DFT results

Crystal  Case  Theory  Remark  Relative electronic energy of the product complex (separated reactants set to zero) [kJ mol⁻¹]
aqueous cleavage of the Si-N bond of SiCl(OH)2-NHSiH3 (a cluster model of nitride with leftover Cl) by HF2⁻ with NH4⁺  3 additional explicit water molecules, 1 M preassociated etchant, associative pathway  ωB97M-V/SMD//B3LYP-D4  this method missed its lab check  -126.3